{"compound": "orthorhombic Tl3V2Cl7", "space_group": "Cmmm, #65", "method": "r2SCAN+U+rVV10 shifted to the HSE06 gap", "RI (long-wavelength limit)": 2.04, "optical permittivity ε_opt": 4.17, "n(589 nm)": 2.11, "double refraction at long wavelengths": 0.014, "optical birefringence at 589 nm": 0.016, "Abbe value": 21}
{"compound": "NH4Ge3O4(BO4)", "space_group": "P-1", "method": "r2SCAN", "germanium 4p occupation number per atom": 1.0, "VBM-referenced center of mass of the occupied Ge 4p partial DOS [eV]": -4.41, "boron 2p occupation number per atom": 1.0, "VBM-referenced center of mass of the occupied B 2p partial DOS [eV]": -4.99, "oxygen 2p occupation number per atom": 5.0, "VBM-referenced center of mass of the occupied O 2p partial DOS [eV]": -2.64}
{"compound": "Co2SbTe3", "space_group": "Pm", "method": "r2SCAN", "Sb magnetic moment [Bohr magnetons]": -0.06}
{"compound": "tetragonal Tl4RhSbCl12", "space_group": "P4/mmm, #123", "method": "r2SCAN+rVV10", "m* of holes parallel to the (001) plane [m_e]": 1.9}
{"compound": "tetragonal Zr4NiGe", "space_group": "I422, #97", "method": "r2SCAN", "enthalpy of formation [eV/atom]": -0.51}
{"compound": "Zr2NiGa8", "space_group": "P4/mmm", "method": "r2SCAN", "mean Bader basin volume V_Bader of Zr [Å³]": 14.7, "mean Bader basin volume V_Bader of Ni [Å³]": 13.5, "mean Bader basin volume V_Bader of Ga [Å³]": 17.2}
{"compound": "monoclinic NiIr2F8", "space_group": "C2/m, #12", "method": "r2SCAN+U", "hole mass parallel to the c-axis [m_e]": 1.3, "hole effective mass along b [m_e]": 22}
{"compound": "hexagonal ScCo3GeC", "space_group": "P6/mmm, #191", "method": "r2SCAN", "magnetic moment per atom [μB per atom]": 0.00}
{"compound": "triclinic CaRuO4", "space_group": "P-1, #2", "method": "r2SCAN shifted to the HSE06 gap", "RI (long-wavelength limit)": 2.32, "optical permittivity ε_opt": 5.38, "n(589 nm)": 2.53, "double refraction at long wavelengths": 0.153, "optical birefringence at 589 nm": 0.245, "lowest photon energy with direct absorption coefficient α_dir ≥ 1 μm⁻¹ [eV]": 2.34}
{"compound": "orthorhombic Ti6MnRu5", "space_group": "Immm, #71", "method": "r2SCAN", "bare plasma frequency ω_pl [eV]": 4.27, "root mean square (RMS) electron velocity on the Fermi surface [×10⁵ m/s]": 6.53, "ρ_0λ product [×10⁻¹⁶ Ω m²]": 18.9, "smallest intraband plasma frequency [eV]": 4.18, "ħω_p (max) [eV]": 4.35, "product of resistivity and electron mean free path along the most favourable axis [×10⁻¹⁶ Ω m²]": 18.2}
{"compound": "K2UZr2Se6", "space_group": "C2/m", "method": "r2SCAN+rVV10", "magnetic moment per atom [μB per atom]": 0.00}
{"compound": "orthorhombic LaNi2Al", "space_group": "Pmmn, #59", "method": "r2SCAN", "L*": 79, "a* coordinate in CIELAB color space": 3, "CIELAB b*": 3, "metric chroma C*_ab": 4}